compound, space group, theory, lattice parameter along the a axis [angstrom], cell length c [angstrom], D_calc [g/cc], mean distance to the closest neighbouring atom [angstrom]
GeBiSbTe4, R3m, rev-vdW-DF2, 4.326, 41.09, 6.837, 3.028